Task: estimate the r²SCAN result for LiGd4CuO8 in Cmmm.
Answer: energy above hull 11 meV/atom, cohesive energy 6.18 eV/atom and density 7.75 g/cm³

Q: What does r2SCAN+rVV10 give for C15H15Hf in P63/m?
A: The cohesive energy with spin-orbit coupling is 5.09 eV/atom.

Task: estimate the r²SCAN result for Sr2Cu2NpS5 in C2/m.
Answer: distance to the next valence band of its spin 0.03 eV

Q: What does r²SCAN give for Al$_2$Ag$_4$Y in I4/mmm, no. 139?
A: The field gradient Vzz (Y) is -0.42 ×10²¹ V/m², the field gradient's asymmetry (Y) is 0.00, the field gradient Vzz (Ag) is 2.75 ×10²¹ V/m², the field gradient's asymmetry (Ag) is 0.47, the field gradient Vzz (Al) is -0.53 ×10²¹ V/m² and the field gradient's asymmetry (Al) is 0.00.

Task: estimate the r²SCAN result for InCu$_3$BaS$_4$ in Ama2, no. 40.
Answer: electron mass (along c) 0.23 m_e, electron mass (along a) 0.26 m_e and electron mass (along b) 0.35 m_e

Task: estimate the r²SCAN result for TiCo6P4 in P-6m2.
Answer: shear modulus 106 GPa, Young's modulus 276 GPa, Poisson ratio 0.30, density 7.16 g/cm³, hydrostatic bulk modulus 233 GPa and universal anisotropy index 0.11

Task: estimate the r²SCAN result for Cu$_3$Pd$_{12}$Mn in P4/mmm, no. 123.
Answer: volume 14.3 Å³/atom

Task: estimate the r2SCAN+rVV10 result for AcKRb$_2$Cl$_6$ in P2$_1$/c, no. 14.
Answer: formation energy -2.52 eV/atom